Computed values

Within r2SCAN+rVV10, a surface W atom (bonded to H and 10 W; level with the adsorbate-free surface's top heavy atom; one of 2 alike) beside the adsorbed product of the step NMe2* → MeN=CH2* + H* (earlier: NMe2 is adsorbed alone) on bare (110)-oriented tungsten surface (0.88 nm⁻² coverage) (remark: the product may have lower forms) is found to have a bond distance R(W–H) of 1.91 angstrom, a shortest W–W bond of 2.68 angstrom and a longest W–W bond length of 3.17 angstrom.

an adatom of Ni on free-standing monolayer GeSe (puckered) was studied in HSE06 (remark: a charge is only barely stable), where its most positive stable charge state equals 1 e and its lowest stable charge state equals -2 e.